Compound  Space group  Theory  Result
Ni₂Ru₂Ir  P2₁/m, #11  r2SCAN  ρλ product along the least favorable axis 13.5 ×10⁻¹⁶ Ω m²
Mn₂Pd₅As  Pbam, #55  r2SCAN  ρλ product along the least favorable axis 27.3 ×10⁻¹⁶ Ω m²
Mg₂Ga₅Al  Pbam, #55  r2SCAN  ρλ product along the least favorable axis 10.2 ×10⁻¹⁶ Ω m²
Sc₅In₂Te₂  Cmce, #64  r2SCAN  ρλ product along the least favorable axis 56.0 ×10⁻¹⁶ Ω m²; current spin polarization 100 %
RuPdGaAl  Pmmm, #47  r2SCAN  ρλ product along the least favorable axis 17.3 ×10⁻¹⁶ Ω m²
La₆NiRhIn₂  P1̄, #2  r2SCAN  ρλ product along the least favorable axis 39.9 ×10⁻¹⁶ Ω m²
CrMnFe₁₄  Cmmm, #65  r2SCAN  ρλ product along the least favorable axis 13.7 ×10⁻¹⁶ Ω m²; current spin polarization 58 %
Ni₄PtAl  C2/m, #12  r2SCAN  ρλ product along the least favorable axis 13.0 ×10⁻¹⁶ Ω m²; current spin polarization 54 %
La5Ga4Al  P4/mmm  r2SCAN  ρλ product along the least favorable axis 30.2 ×10⁻¹⁶ Ω m²
ZrPd₅Pt₂  Pbam, #55  r2SCAN  ρλ product along the least favorable axis 17.9 ×10⁻¹⁶ Ω m²
Ti₂Ta₄V  P1̄, #2  r2SCAN  ρλ product along the least favorable axis 14.4 ×10⁻¹⁶ Ω m²
CaMg₄In₁₅  P4/mmm, #123  r2SCAN  ρλ product along the least favorable axis 14.4 ×10⁻¹⁶ Ω m²